Simulation summary

orthorhombic perovskite HoTiO3, compare: elements / DFT-LDA (remark: 4f moments left out) / LDA max. site moment 0.51 μB